DFT results

| Crystal | Symmetry | Case | Functional | E$_{vac}$ − E$_{CBM}$ [eV] |
|---|---|---|---|---|
| ordered ZnS$_{0.5}$Se$_{0.5}$ (11$\bar{2}$0) surface | R3m, #160 | 5.9 Å thick film | DFT-PBE | 3.72 |